DFT results

| Compound | Case | Theory | Remark | Result |
|---|---|---|---|---|
| NH2/NH-terminated amorphous Si3N4 (4.3 NH2/nm², 4.3 NH/nm²) | reaction Ru(tmm)(CO)3 → Ru(tmm)(CO)2* + CO (Ru(tmm)(CO)3 = tricarbonyl(trimethylenemethane)ruthenium) at a full inhibitor layer of phenol (bound by phenol → C6H5O* + H*; 1.7 per nm²), less one molecule per cell,, 1.16 nm² periodic slab, gas held at 10 Pa | transition-state theory on optB88-vdW//r2SCAN+rVV10 | not checked against measurements; its edge-sharing tetrahedra may be unusually reactive; one patch of a glass that a learned potential made; the slab has a lower form; with estimated vibrations | Arrhenius activation energy for desorption of the gaseous product at 250 °C 0.21 eV; decadic logarithm of the rate constant for release of the gaseous product from the surface in s⁻¹ at 250 °C 12.2 |
| Si(100)-(2×1), with one Cl on each dimer atom | bis(ethylbenzene)molybdenum adsorbed, 1.18 nm² cell | r2SCAN+rVV10 | not checked against measurements; a structure isn't fully relaxed; an electron probably moves on adsorption | molecular adsorption energy (negative if bound) -1.15 eV |
| OH-terminated a-MoO3 (4.1 OH/nm²) as a model for molybdenum native oxide | reaction O-H* + Mo(C6H6)2 → O-Mo(C6H6)(C6H6·H)*, 1.46 nm² periodic slab, gas held at 10 Pa | transition-state theory on HSE06-D3(BJ)//r2SCAN+rVV10 | r2SCAN+rVV10 missed its lab check on sticking probabilities; a higher saddle may lie on the way; a lower path may exist; a structure isn't fully relaxed; an unconfirmed saddle; an upper limit; one patch of a glass that a learned potential made; the product can fall back, so it assumes a further step that takes 1 s; with estimated vibrations | log10 of net reaction events per site per second at 150 °C, disregarding competing reactions -0.9; log10 of net reaction events per site per second at 250 °C, disregarding competing reactions 0.5; log10 of net reaction events per site per second at 350 °C, disregarding competing reactions 0.6; log10 of net reaction events per site per second at 450 °C, disregarding competing reactions 0.6 |
| wurtzite CoO(0001) with 5.7 bridging OH per nm² (a model of native cobalt oxide) | reaction Ru(tmm)(CO)3 → Ru(tmm)(CO)2* + CO (Ru(tmm)(CO)3 = tricarbonyl(trimethylenemethane)ruthenium) at a full inhibitor layer of butylphosphonic acid (bound by BuPO3H2 → PC4H10O3* + H*; 2.8 per nm²), 1.40 nm² periodic slab, gas held at 10 Pa | transition-state theory on r2SCAN+rVV10 | not checked against measurements; a product has no bond to the surface, and might desorb; with estimated vibrations | log10 of net reaction events per site per second at 150 °C, disregarding competing reactions -22.8; log10 of net reaction events per site per second at 250 °C, disregarding competing reactions -18.6; log10 of net reaction events per site per second at 350 °C, disregarding competing reactions -15.7 |